Simulation summary

orthorhombic TiHf₂CN₂ (space group Imm2, No. 44) / DFT-r2SCAN / electron-phonon interaction constant lambda: 0.533 / electronic mean free path at T = 300 K: 6.053 nm
rhombohedral Al₂In₃PSb₄ (space group R3m, No. 160), +3% (0001) biaxial strain / DFT-r2SCAN / strain-induced change in total energy: 17.94 meV/atom / direction-averaged in-plane stress σ_ip (positive for tension): 2.961 GPa
hexagonal GaIr (space group P6₃/mmc, No. 194) / DFT-HSE06 / lowest optical-branch frequency at the BZ center (negative for an imaginary mode): 113.1 1/cm
rhombohedral lithium hafnium chloride (space group R3̄, No. 148), -2% strain applied along the [112̄0] axis / HSE06+D3 (remark: without LO-TO splitting) / top zone-centre optical mode: 338 1/cm
hexagonal NiAl₂Si (space group P6₃/mmc, No. 194) / DFT-r2SCAN / atomic volume: 13.9 Å3/atom
hexagonal In₂ZnAu (space group P6₃/mmc, No. 194) / DFT (LDA) (remark: doubtful: it includes the strain energy of another functional's geometry) / ΔH_f: -0.03 eV per atom
CrGa2S4 (space group P-3m1), +0.75% biaxial strain in the (0001) plane / r2SCAN+rVV10 / a: 3.694 Å / c: 12.10 Å / mass density: 3.714 g/cc / mean nearest-neighbour (NN) spacing: 2.301 Å / shortest Cr nearest-neighbour distance: 2.485 Å / longest Cr bond length in the first coordination shell: 2.485 Å; vs measured: unstrained CrGa2S4 (spinel, Fd-3m): density = 4.31 g/cm³ (X-ray density)
BaMg2Zn2 (space group Cmmm) / DFT-r2SCAN (remark: doubtful) / density of states within about 0.2 eV of the Fermi energy: 0.554 states/eV per atom
tetragonal Be₄CsP₃ (space group P4/mmm, No. 123) / PET-OMat-S (machine-learned potential) / bulk modulus B_0: 51 GPa
Al2Ga2PAs2Sb (space group P1) / r2SCANh / calculated band gap: 1.74 eV
cubic BiSnCu (space group F4̄3m, No. 216) / DFT-PBEsol (remark: without LO-TO splitting) / top zone-centre optical mode: 113 1/cm
tetragonal HgAg₂GeS₄ (space group I4̄2m, No. 121), -2% (001) biaxial strain / DFT-PBEsol / strain-induced change in total energy: 3.049 meV/atom / direction-averaged in-plane stress σ_ip (positive for tension): -1.106 GPa